First-principles data

When CaTi3O7 (Pnma) is calculated with DFT (r2SCAN) (remark: without LO-TO splitting), the highest zone-center phonon frequency is 1033 cm⁻¹.

We ran DFT (r2SCAN) on RbEu2F8 (C2/m) (remark: without LO-TO splitting) and found that its highest zone-center phonon frequency is 397 cm⁻¹.